Simulation summary

Bi1 I1 Sr2 (R-3m)
functional: PBEsol
Debye temperature ΘD from the average sound velocity: 153.2 K

Nb2VW9 (Immm)
functional: r2SCAN
Debye temperature ΘD from the average sound velocity: 365.5 K